Computed values

BaVSeS₂ [Amm2, no. 38] by r2SCAN with spin–orbit coupling => orbital moments (spins along a, Se) 0.017 μB, orbital moments (spins along b, Se) 0.011 μB
scandium rhodium silicide (ScRhSi₂) [Pnma, no. 62], electrons as charge carriers by r2SCAN with spin–orbit coupling (remark: The undoped crystal's own electrons and holes change the coefficient by 10 μV/K or more up to 10²¹ per cm³ at 300 K, up to 10²¹ at 600 K and up to 10²¹ at 900 K, and the second set's often at heavier doping and lower temperature too. Those values, of which some even have their sign reversed, hang on the overlap, and on giving electrons and holes the same relaxation time. HSE06 gives these bands no gap) => Seebeck coefficient at 900 K (doping 1e+19 per cm³) 9 μV/K, Seebeck coefficient at 900 K (doping 1e+20 per cm³) 9 μV/K
beta-Cu2V2O7 [C2/c], at 300 K by r2SCAN meta-GGA => lattice thermal conductivity (a) 2.0 W/(m K), lattice thermal conductivity (b) 2.8 W/(m K), lattice thermal conductivity (c) 3.4 W/(m K)
rubidium potassium chromium fluoride (RbK₂CrF₈) [P2/m, no. 10] by r2SCAN+U => electrons per atom (filled shells, F 2p) 5.6, band centre from the valence band top (filled shells, F 2p) -2.65 eV
scandium gold germanide (Sc₂AuGe₂) [P4/mbm, no. 127] by r2SCAN meta-GGA => field gradient Vzz (Au) -3.57 ×10²¹ V/m², field gradient's asymmetry (Au) 0.00
La-Au-Zn compound LaAuZn₄ [Cmcm, no. 63], 197Au Mössbauer spectrum by r2SCAN meta-GGA => quadrupole splitting (Au) 1.01 mm/s, field gradient Vzz (Au) 8.94 ×10²¹ V/m², field gradient's asymmetry (Au) 0.63
AcSF [P4/nmm, no. 129], Ce-on-Ac substitution (Ce_{Ac}), defect formation energy minimized over growth conditions by r2SCAN with HSE06 band edges => formation energy with Fermi level in mid gap 0.15 eV
cesium plutonium oxide (CsPu₃O₉) [Cmmm, no. 65] by r2SCAN meta-GGA => theoretical least direct gap 0.84 eV
Pb₂ZrTiO₆(100) [perovskite (110)] covered by LaYO₃(100) by r2SCAN+rVV10 with HSE06 band edges => conduction offset (film less substrate) 2.43 eV
MnP₂S₈ [P1̄, no. 2] by r2SCAN+rVV10 => electron mass (at 2° from [1−1−1]) 3.9 m_e, electron mass (along [110]) 8.2 m_e, electron mass (at 12° from [1−11]) 36 m_e
spinel ZnFe2O4 [Fd-3m] by HSEsol => theoretical least direct gap 2.71 eV; vs experimental value: smallest direct gap = 2.33 eV (spinel, ceramic, optical, partially inverted spinel, diffuse reflectance)
TlPbCo2Br8 [R-3] by r2SCAN meta-GGA => Curie temperature 34 K, mean field temperature 47 K, Curie Weiss temperature 47 K, spin wave stiffness 37 meV Å², exchange stiffness 0.28 pJ/m